DFT results

rev-vdW-DF2 run on surface-bound Al(C2H5)F2 on aluminum-terminated Al3Ta(110) finished: d_min(Al–Ta), adsorbate Al to surface Ta = 2.82 Å, minimum Al-Al bond length between adsorbate and surface = 2.85 Å, d_min(F–Al), adsorbate F to surface Al = 1.89 Å, Al-C bond length of the adsorbed species = 1.97 Å, C-C bond length of the adsorbed species = 1.53 Å, Al-F bond length of the adsorbed species = 1.86 Å